Simulation summary

We ran HSE06 on r2SCAN+rVV10 geometries on a free-standing (111) film of 3 cation layers cut from polar orthorhombic (Pca21) HfO2 (polar axis c, with 4 H2O taken up on each face and 1 × (H⁺ taken off on the positive face and H⁺ added on the negative face) per 45 Å² cell) (remark: not checked against measurements; the lowest empty level may be a vacuum state; some molecules are loosely bound and turn easily; sensitive to the arrangement of H; the k-mesh can miss a band edge) and found that its electron affinity (polarization's positive face) is 1.52 eV, its electron affinity (polarization's negative face) is 0.59 eV and its calculated band gap (counting any surface states) is 5.43 eV.